Q: What does PET-OMat-S+D3(BJ) (machine-learned potential) give for S on a lattice site in Se (selenium) (P3121) (1 out of 27)?
A: The ΔE_sub is 0.00 eV.

Task: estimate the DFT-r2SCAN result for a B dopant on a C site (site 2 of 3) in SnC (tin carbide) (P63mc) (1 out of 24).
Answer: ΔE_sub 0.40 eV

Q: What does MACE-MPA-0 (machine-learned potential) give for S substituting for Se in SnGe2SeTe2 (P3m1) (1 in 4) (remark: doubtful: it includes the strain energy of another functional's geometry)?
A: The ΔE_sub is 0.12 eV.

Q: What does optB88-vdW give for a N dopant on a Se site (site 2 of 3) in ordered WS0.5Se1.5 (P3m1) (1 out of 12) (remark: doubtful: it includes the strain energy of another functional's geometry)?
A: The ΔE_sub is 0.62 eV.

Task: estimate the DFT-r2SCAN result for a Sn dopant on an Al site (12-fold site) in Al2Zn3Pt3 (Pm) (1 out of 8).
Answer: ΔE_sub 1.90 eV

Task: estimate the PBE+D3(BJ) result for a Cd dopant on a Bi site (site 2 of 2) in Bi2O2BrCl (Imma) (1 out of 8).
Answer: ΔE_sub 2.18 eV

Q: What does DFT-PBE give for a Te dopant on a Se site (site 3 of 4) in Zn4MgSSe4 (Cm) (1 out of 12) (remark: doubtful)?
A: The ΔE_sub is 1.06 eV.

Task: estimate the PET-MAD-S 1.6 (machine-learned potential) result for a Sn dopant on a Nb site in Ir6NbScB (F-43m) (1 out of 4).
Answer: ΔE_sub 1.42 eV

Q: What does DFT-r2SCAN give for an As dopant on a Sn site in ordered Sn0.125Ge0.625Si0.25 (P3m1) (1 out of 4)?
A: The ΔE_sub is 0.12 eV.

Q: What does DFT-PBEsol give for a Ge dopant on a Si site (site 2 of 2) in ZrHfSi2O8 (I-4m2) (1 out of 8)?
A: The ΔE_sub is 3.76 eV.

Q: What does DFT-PBE give for a Fe dopant on a Co site in Co2Ta (Fd-3m) (1 out of 16) (remark: doubtful: it includes the strain energy of another functional's geometry)?
A: The ΔE_sub is 0.02 eV.

Q: What does DFT-PBEsol give for a Si dopant on a Ga site in AlGa2As3 (Imm2) (1 out of 10)?
A: The ΔE_sub is 1.39 eV.

Task: estimate the PET-MAD-S 1.6 (machine-learned potential) result for an In dopant on a Sn site (site 2 of 2) in ordered Sn0.2Ge0.2Si0.6 (R3m) (1 out of 6).
Answer: ΔE_sub 0.31 eV

Q: What does MACE-MPA-0 (machine-learned potential) give for a P dopant on a Ge site in GeC7 (P-43m) (1 out of 8)?
A: The ΔE_sub is -2.89 eV.

Q: What does DFT (LDA) give for Sn substituting for Ga in MnGa4 (R-3m) (1 in 24) (remark: doubtful: it includes the strain energy of another functional's geometry)?
A: The ΔE_sub is 0.78 eV.

Task: estimate the DFT-PBE result for a Si dopant on a N site in Ge3N4 (germanium nitride) (I-43d) (1 out of 16) (remark: doubtful).
Answer: ΔE_sub 2.75 eV